Simulation summary

Crystal; Space group; Case; Functional; Result
As2TeSe2; R3m; valence-band holes; HSE06 + SOC; "Seebeck coefficient (1e+18 cm⁻³ doping, 900 K) 100 μV/K; Seebeck coefficient (1e+19 cm⁻³ doping, 900 K) 480 μV/K; Seebeck coefficient (1e+20 cm⁻³ doping, 900 K) 317 μV/K; Seebeck coefficient (1e+21 cm⁻³ doping, 900 K) 139 μV/K"
WRh3; P63/mmc; at 600 K; r2SCAN; "size of cubic forces relative to harmonic forces in per cent for classical thermal motion 19; four-phonon percentage of the total scattering rate of heat-carrying phonons 16; off-diagonal contribution to lattice thermal conductivity in percent 5"
Cr3Pt; Pm-3n; at 300 K; r2SCAN; "size of cubic forces relative to harmonic forces in per cent for classical thermal motion 14; four-phonon percentage of the total scattering rate of heat-carrying phonons 5; off-diagonal contribution to lattice thermal conductivity in percent 2"
AgMnF6; P-1; at 300 K; r²SCAN+U; "median MFP of heat-carrying phonons 10 nm; median group velocity of heat-carrying phonons 2.4 km s⁻¹; median phonon scattering time for heat-carrying modes 4.0 ps"